First-principles data

[r2SCAN+U] Ba16Co15FeO48 in P1 (remark: the magnetic order is undecided): net moment = 0.01 μB/atom